## CdIn2GeO6 in P-6m2
r2SCAN results
average volume per atom: 13.1 Å³/atom